DFT results

crystal & symmetry & theory & result & measured \\
\hline
Sn2ScCuO6 & #146 & PBE & calculated density 5.856 g/cm^3; average nearest-neighbor distance ⟨dNN⟩ 2.061 Å; unit-cell parameter a 5.411 Å; c lattice constant 14.83 Å; mean bond length between the Sc site and its 6 nearest neighbours 2.171 Å & - \\
tantalum pentoxide (Ta2O5) & #139 & r2SCAN & calculated density 5.548 g/cm^3; average nearest-neighbor distance ⟨dNN⟩ 1.910 Å; unit-cell parameter a 5.260 Å; c lattice constant 9.560 Å; minimum nearest-neighbour distance for Ta 1.888 Å & Ta2O5 (rhombic): density 8.2 g/cm³ \\
MgSc2 & #194 & r2SCAN & calculated density 2.613 g/cm^3; average nearest-neighbor distance ⟨dNN⟩ 3.037 Å; unit-cell parameter a 5.105 Å; c lattice constant 6.432 Å; mean bond length between the Mg site and its 11 nearest neighbours 3.220 Å & - \\
ordered Al0.25In0.5Ga0.25As0.5P0.5 & #25 & PBEsol & calculated density 4.655 g/cm^3; average nearest-neighbor distance ⟨dNN⟩ 2.450 Å; unit-cell parameter a 4.085 Å; lattice parameter b 8.117 Å; c lattice constant 5.789 Å; mean bond length between the P site and its 4 nearest neighbours 2.471 Å & - \\